When hexagonal-diamond Ge in P63/mmc (-3% biaxial strain in the (0001) plane) is calculated with GFN1-xTB (tight binding), the softest optical mode frequency at q = 0 (negative if unstable) is 44.54 cm^-1.
We ran DFT (PBEsol) on tetragonal InNaO in #123 and found that its cell volume per atom is 17 Å3/atom.
We ran WC on orthorhombic MgZn3O4 in #38 (uniaxial [010] strain of -2%) and found that its cell volume per atom is 12 Å3/atom.
We ran vdW-DF-cx on CaCl2-type calcium bromide ((100) plane strained biaxially by -2.4%) and found that its calculated direct band gap is 4.385 eV.
When rhombohedral Sb in R-3m (-2% uniaxial strain along [11-20]) is calculated with DFT (PBEsol) (remark: doubtful: the average over energy may be far from the value at the Fermi level itself, and can even change the other way), the near-Fermi-level density of states (DOS, window half-width ≈ 0.2 eV) is 0.091 states/eV per atom.
When rhombohedral LaSb2FeO6 in #146 is calculated with PET-OMat-S (machine-learned potential) (remark: doubtful: it relaxed to a cell whose proportions differ from the given one's by over 8%), the Voigt–Reuss–Hill shear modulus is 18.50 GPa, the Young's modulus (Voigt–Reuss–Hill average) is 50.43 GPa, the elastic stiffness c11 is 115.5 GPa, the elastic stiffness c12 is 70.65 GPa, the elastic stiffness c13 is 38.00 GPa and the elastic stiffness c33 is 66.73 GPa.
When trigonal MgCuZn2O4 in #156 (lattice fixed to that of MgCdZn2O4) is calculated with WC, the magnetization M is 0.1 μB/atom.
We ran SevenNet-l3i5 (machine-learned potential) on hexagonal In2GaAlO6 in #187 (+2.4% [0001] uniaxial strain, lateral dimensions fixed) and found that its E_strain is 5.418 meV atom⁻¹ and its σ (uniaxial, tension positive) is 6.111 GPa.